DFT results

O vacancy with added 2 H near the interface of SiO2 on Si0.5Ge0.5(001) strained to Si, 0.3 Å into the Si0.5Ge0.5 from interface 1
functional: DFT (r2SCAN)
remark: one site in one model; one charge is only metastable; the same calculation in HSE06 missed its lab check
transition level above valence band of Si0.5Ge0.5 (+2/+1): -0.22 eV
transition level above valence band of Si0.5Ge0.5 (+2/0): -1.40 eV
transition level above valence band of Si0.5Ge0.5 (+1/0): -2.59 eV